K3TaSeTe3 (space group R3m), +0.5% uniaxial strain along [0001] by revM11 → computed band gap 6.3 eV
Ba2MgBi2 (space group Cmc21) by r²SCAN → computed band gap 0.8 eV
Mg2LuBiO6 (space group R3, no. 146) by HSEsol → computed band gap 3.5 eV
Ga5AlN4P2 (space group R3, no. 146) by r²SCANh → computed band gap 1.4 eV
Cu2MgGeSe4 (space group I-4, no. 82) by LDA → computed band gap 0.2 eV
Ta2O5 (tantalum pentoxide) (space group Cmmm, no. 65) by r²SCAN → computed band gap 2.6 eV [measured: Ta2O5 (phase not stated): band gap = 3.9 eV]
HfZrMo4O16 (space group Pm), +0.8% biaxial strain in the (001) plane by HSE06 → computed band gap 4.7 eV
C6H8Br2N2Ni (space group P2/c, no. 13) by M06-2X → computed band gap 7.2 eV
FeCo2NiPd (space group P-1), P-1 order with 60% unlike pairs by PBEsol+DMFT → computed band gap 0.0 eV
Cd2SnSiAs4 (space group C2, no. 5) by HSE06 → computed band gap 0.9 eV
BeCdPb2As4 (space group I-4, no. 82), -3.6% axial strain along [110] at fixed cross-section by r²SCAN → computed band gap 0.0 eV
TaF3Cl (space group Pm-3m, no. 221) by LDA → computed band gap 0.0 eV
WNi5Al4 (space group P4/mmm, no. 123), constrained to the WIr5Al4 lattice by HSE06 → computed band gap 0.0 eV
LaAuCuGa2 (space group P4/nmm, no. 129), (001) biaxial strain, ε = +0.5% by PBEsol+D3(BJ) → computed band gap 0.0 eV
SrTaO2 (space group C2/m), on the lattice of CaTaO2 by GGA-PBEsol (remark: doubtful: it relaxed to a cell whose proportions differ from the given one's by over 8%) → computed band gap 0.0 eV
Co3NiCu2 (space group P4mm, no. 99), (001) biaxial strain, ε∥ = +1%, ε⊥ = 0 by LDA → computed band gap 0.0 eV